Calculated properties

formula & space group & system & observed & theory & remark & result \\
\hline
2H-SiGe & - & under uniaxial strain of -4.5% in the [11$\bar{2}$0] direction & Si0.5Ge0.5 (alloy, amorphous): optical gap 1.45 eV (film, hydrogenated a-Si,Ge:H, about 50 at.% Ge, glow discharge, Tauc plot) & vdW-DF-C09 & - & calculated band gap 0.00 eV \\
PtP$_2$ (platinum diphosphide) & Pa$\bar{3}$ & with the lattice vectors of PtAs$_2$ & - & PET-OMAD-S (machine-learned potential) & - & compression modulus 85 GPa \\
Ba1 Ca1 O1 Se1 & P4/mmm & - & - & GW (G0W0@PBE) & - & calculated band gap 2.89 eV \\
NbP & P-6m2 & - & - & MACE-MPA-0 (machine-learned potential) & - & volume 15.5 Å3/atom \\
In6Se5S & - & sheet, +1% biaxial strain in its plane & - & PBE0@PBE & doubtful & ionization potential (IP) 6.72 eV \\
Y2Sc2InN5 & R3m & - & - & LDA & - & calculated band gap 0.50 eV \\
LaCu2In & Fm-3m & - & - & WC & - & lowest zone-centre optic mode frequency (negative when imaginary) 91.24 1/cm \\
BiNb2SbS4 & P-3m1 & - & - & WC & doubtful: it includes the strain energy of another functional's geometry & formation enthalpy -0.97 eV atom⁻¹ \\
VPO5 & C2/m & - & - & PBEsol & - & smallest separation between any vanadium atom and another atom 1.567 Å \\
rocksalt titanium nitride & Fm$\bar{3}$m & (110) biaxial strain, ε$_∥$ = +3%, ε$_⊥$ = 0 & unstrained TiN (rock-salt (B1), Fm-3m): band gap 0 eV (a metal, no gap) & r2SCAN & - & calculated band gap 0.00 eV \\
Cu2 In2 S3 Se1 & C2 & - & - & r2SCAN & - & elastic-constant Debye temperature T$_D$ 272.7 K \\
Be1 Ge1 P4 Sn1 Zn1 & I$\bar{4}$ & - & - & SevenNet-0+D3(BJ) (machine-learned potential) & - & volume 19.4 Å3/atom \\
Mo1 Ti1 & R$\bar{3}$m & - & - & rSCAN & - & density of states N(E) averaged over approximately E$_F$ ± 0.2 eV 1.149 states/eV per atom; average Fermi velocity 4.217 10⁵ m/s \\
Mn2Hf2Ti2Si5 & Ibam & - & - & PBE & - & formation enthalpy -0.59 eV atom⁻¹ \\
Ge1 S2 Se2 Sn1 & - & free-standing 2D crystal & - & PBE & - & lattice parameter along the a axis 3.660 Å; cell length b 6.350 Å; avg. NN distance r$_{NN}$ 2.535 Å; vertical distance between the top and bottom atoms 3.023 Å \\
Be1 Hg3 Mg3 S7 & R3m & - & - & PBEsol+D3(BJ) & - & formation enthalpy -0.88 eV atom⁻¹ \\
Eu2Cu2Cd & P4/mbm & - & - & PBE+U & - & volume 25.5 Å3/atom \\
O8 Si1 Sn3 & R$\bar{3}$ & +3% [11$\bar{2}$0] uniaxial strain, lateral dimensions fixed & - & PBE & doubtful & harmonic mean of the directional hole effective masses 2.232 m₀ \\
Ga1 In5 Sb6 & Cm & - & - & PET-MAD-S 1.6 (machine-learned potential) & - & lowest zone-centre optic mode frequency (negative when imaginary) 37.15 1/cm \\
SnGe3 & P-4m2 & +1% uniaxial strain along [110] & - & LDA & - & density of states N(E) averaged over approximately E$_F$ ± 0.2 eV 0.053 states/eV per atom; total energy per atom referenced to zero strain 0.572 meV per atom; σ (uniaxial, tension positive) 0.737 GPa \\
K5Cl4I & R-3m & - & - & HSE06 & - & calculated band gap 4.72 eV \\
AsTe3 & R3m & - & - & PBEsol & - & crystallographic density D$_x$ 6.915 g/cm3; avg. NN distance r$_{NN}$ 2.964 Å; lattice parameter along the a axis 3.998 Å; c-axis lattice parameter 23.82 Å; As-site bond length averaged over the 6 nearest neighbours 2.907 Å \\
HgSO4 & F-43m & - & - & PBEsol & - & CBM effective mass 0.44 m₀ \\
Ge1 Si1 Ta1 & P3$_2$12 & - & - & PBEsol & - & formation enthalpy -0.42 eV atom⁻¹ \\